DFT (PBEsol) gives Pb substituting for Cr (next to 2 Br and 4 Te) in a sheet of Cr2Te2BrI (1 in 12) a lattice constant a of 3.841 Å, a lattice constant b of 5.358 Å, a height between the outermost atoms of 6.468 Å, a mean distance from the doped site to its 6 nearest neighbours of 3.106 Å and a change in area per atom of 1.850 %.
r2SCAN+SOC predicts that a neutral silicon-on-platinum antisite defect (10-fold site) in Ca₂Pt₆Si₃ (space group #157) (33-site supercell) has a density of states within about 0.4 eV of the Fermi level of 0.400 states/eV per atom.
r2SCAN+D3(BJ)-ATM gives a germanium dopant on a nitrogen site in Ag₃NO₃Se (space group #161) (1/4 substitution) a substitution energy of -0.05 eV.
DFT (LDA) gives the (100) surface of Ni6SnTeSe (space group I4mm) (5.6 Å film) (remark: doubtful: the cells may differ in a second way, such as a distortion that only some of them made, so their differences needn't come from the stated change) a work function of 4.65 eV.
SevenNet-l3i5 (machine-learned potential) gives W substituting for Ta in TaNi2Al5 (space group I4/mmm) (1 in 5) a substitution energy of 0.99 eV.
hybrid DFT (HSE06) gives an isolated sheet of CoSBr (space group #12) (2-layer) a theoretical band gap of 2.24 eV.
hybrid DFT (HSE06) predicts that Nb₄W₅(100) surface (space group #139) (14.4 Å slab) (remark: doubtful: it includes the strain energy of another functional's geometry) has a surface energy of 3.89 J/m2.
hybrid DFT (HSE06) gives a neutral vacancy on the gallium sublattice (site 6 of 7) in Ga₇N₂P₃As₂ (space group #1) (28-site supercell) a theoretical gap between filled and empty levels of 0.000 eV and a largest spin moment on one atom of 0.231 μB.